Simulation summary

crystal	case	theory	remark	result
AlN(0001) with a 3:4 ratio of adsorbed F to top-layer Al	surface Al atom (bonded to 3 N, and to O of the adsorbate; 1.8 Å below the adsorbate-free surface's top heavy atom; one of 2 alike) beside intact adsorbed MoO2Cl2, adsorbed at an areal density of 1.00/nm²	HSE06 ΔSCF on r²SCAN+rVV10 geometries	its lab check passed, but had no case like this; the slab has an unscreened polarization field; the slab's own field lowers the top's lines by roughly 0.55 eV against the substrate's; a bond of the surface opens	ΔE$_{B}$(Al 2p3/2) relative to the substrate line 0.19 eV
bare Ir(111)	Al atom (bonded to 3 N, and to Ir of the surface) of intact adsorbed Al(NMe2)3, coverage 0.98 per nm²	PBEsol ΔSCF on r²SCAN+rVV10 geometries	not checked against measurements	core-level Al 2p3/2 binding-energy shift (relative to Al bonded to 3 N in gaseous Al(NMe2)3, after adding the adsorbate-free surface's work function) -0.51 eV
bare α-Al2O3(0001)	surface Al atom (bonded to 3 O, and to Co of the adsorbate; 0.4 Å above the adsorbate-free surface's top heavy atom) beside the adsorbed product of the step CCTBA → CO* + C11H10Co2O5* (CCTBA dissociates at its Co-C bond), coverage 0.73 per nm²	PBEsol ΔSCF on r²SCAN+rVV10 geometries	its lab check passed, but had no case like this; the product may have lower forms	ΔE$_{B}$(Al 2p3/2) relative to the substrate line -0.37 eV
β-Si3N4(10-10) with 4.5 NH2 and 4.5 NH per nm²	Al atom (bonded to 3 Cl, and to 2 N of the surface) of intact adsorbed AlCl3, coverage 0.76 per nm²	r²SCAN ΔSCF on r²SCAN+rVV10 geometries	not checked against measurements	Al 2p3/2 core-level shift with respect to Al bound to 3 Cl atoms in gaseous AlCl$_{3}$ -3.82 eV; initial-state term of ΔE$_{B}$(Al 2p3/2) relative to Al attached to 3 Cl in AlCl$_{3}$ gas -2.54 eV; screening contribution to the Al 2p3/2 binding energy shift with respect to Al bound to 3 Cl atoms in gaseous AlCl$_{3}$ -1.28 eV
anatase TiO$_{2}$(001) hydroxylated to 4.7 terminal OH groups/nm²	Al atom (in C2H6Al; bonded to 2 C, and to 2 O of the surface) of the adsorbed product of the step O-H* + AlMe3 → O-AlMe2* + CH4, adsorbed at an areal density of 0.78/nm²	PBEsol ΔSCF on r²SCAN+rVV10 geometries	not checked against measurements; the real surface's full reconstruction is left out; the product may have lower forms	Al 2p3/2 binding energy shift relative to Al bonded to 3 C in gas-phase trimethylaluminum -1.30 eV
clean Co(0001)	Al atom (bonded to 3 Cl, and to Co of the surface) of intact adsorbed AlCl3, adsorbed at an areal density of 1.19/nm²	PBEsol ΔSCF on r²SCAN+rVV10 geometries	not checked against measurements; at best metastable, as a reacted form is lower	XPS chemical shift of Al 2p3/2 vs. Al bonded to 3 Cl in AlCl$_{3}$(g) (adsorbate-free surface work function added) -3.60 eV
bare RuAl(110)	surface Al atom (bonded to 6 Ru and 3 Al, and to Ni of the adsorbate; 0.1 Å below the adsorbate-free surface's top heavy atom; one of 2 alike) beside intact adsorbed NiCp2, coverage 1.00 per nm²	PBEsol ΔSCF on r²SCAN+rVV10 geometries	its lab check passed, but had no case like this; partly dissociated, with a bond stretched by over 18%	ΔE$_{B}$(Al 2p3/2) relative to the substrate line 0.04 eV